Computed values

RPBE//rev-vdW-DF2 gives the reaction Ti(N(CH3)2)3(Cp)* → Ti(CH3NCH2)(N(CH3)2)2(Cp)* + H* on Si-terminated TiSi(210) (axes b < c < a) (remark: this method puts whole depositions too far uphill) a reaction energy (each species adsorbed separately) of 0.68 eV. RPBE//rev-vdW-DF2 predicts that an adlayer of CoCp on Al/Co-terminated CoAl(110) (1.6 nm² surface supercell) (remark: not checked against measurements; may include the slab's own magnetism; the program warned about an electronic state) has a mean formation energy per adsorbate (1.9 per nm², against Co(s), CH4(g) and H2(g)) of 6.11 eV and a mean formation energy per adsorbate (3.8 per nm², against Co(s), CH4(g) and H2(g)) of 6.90 eV. PBE0-D3(BJ)//ωB97X-D3(BJ) gives the gas-phase dissociative ionization e⁻ + MoO2(NMe2)2 → MoO2(NMe2)⁺ + NMe2 + 2 e⁻ (remark: not checked against measurements) a thermochemical threshold energy at 0 K of 11.26 eV. rev-vdW-DF2 predicts that an ordered monolayer of the amine C4H11N (R-NH2 → RNH2*, R = butyl) on clean copper (111) surface (remark: this kind of calculation missed its lab check; at one density or more, not every molecule is bonded to the surface) has a packing density with the lowest energy per molecule (out of 3.64, 4.55 and 5.21) of 3.64 molecules/nm².